Computed values

[r2SCAN] perovskite-type ScRh3B(1 1 0) slab, terminated by a half-occupied layer of Rh over ScRhB: tensile surface stress τ averaged over in-plane directions = 1.9 N/m
[r2SCAN] Ti-Nb-Pt compound Ti5NbPt2 in P-4m2, (0 0 1) facet, terminated by a half-occupied layer of Ti over Ti2Pt: tensile surface stress τ averaged over in-plane directions = 2.6 N/m
[r2SCAN] hexagonal erbium disilicide(10-10) slab, terminated by Si over Er: tensile surface stress τ averaged over in-plane directions = 0.2 N/m
[r2SCAN+rVV10] bismuth scandium sulfide (Bi3ScS6) in R-3, (21-34) facet, terminated by Bi2S3 over S: tensile surface stress τ averaged over in-plane directions = 0.4 N/m
[r2SCAN] FeV2S4 in C2/m, (100) surface, ending in half a plane of Fe over S: tensile surface stress τ averaged over in-plane directions = -1.4 N/m
[r2SCAN] zirconium cobalt boride (ZrCo3B2) in P6/mmm, (10-11) facet, terminated by a half-occupied layer of Co over B: tensile surface stress τ averaged over in-plane directions = 3.3 N/m
[r2SCAN] Fe-Al compound Fe2Al3 in I4/mmm, (1 0 3) facet, terminated by a half-occupied layer of Al over Fe: tensile surface stress τ averaged over in-plane directions = 1.2 N/m
[r2SCAN+rVV10] Rb2GeS3(2 0 -1) slab in C2/m, terminated by Rb over S: tensile surface stress τ averaged over in-plane directions = 0.3 N/m
[r2SCAN] B2 ScCo(1 0 0) slab, terminated by a half-occupied layer of Co over Sc: tensile surface stress τ averaged over in-plane directions = 0.0 N/m
[r2SCAN+rVV10] Y3As2Te(10-10) slab in P-3m1, terminated by Y (out of YAs) over As (out of YAs) and YTe: tensile surface stress τ averaged over in-plane directions = 0.3 N/m
[r2SCAN] lanthanum copper tungsten oxide (LaCuW2O8) in P-1, (0 1 0) facet, terminated by O over O: tensile surface stress τ averaged over in-plane directions = 1.6 N/m
[r2SCAN] strontium silver silicide (SrAg2Si2) in I4/mmm, (0 0 1) facet, terminated by a half-occupied layer of Ag over Si: tensile surface stress τ averaged over in-plane directions = -0.4 N/m
[r2SCAN] calcium copper silicide (CaCu2Si2) in I4/mmm, (1 0 3) facet, terminated by Cu over Si: tensile surface stress τ averaged over in-plane directions = -0.9 N/m
[r2SCAN+U] BaCo2(PO4)2(0001) slab in R-3, terminated by a half-occupied layer of Ba over O: tensile surface stress τ averaged over in-plane directions = -0.3 N/m
[r2SCAN] V-Cr-Ir compound V8Cr2Ir in C2/m, (4 0 -3) facet, terminated by V8Cr2Ir over V8Cr2Ir: tensile surface stress τ averaged over in-plane directions = 2.9 N/m
[r2SCAN] MgGaN in P4/nmm, (001) surface, ending in Ga over N: tensile surface stress τ averaged over in-plane directions = 2.8 N/m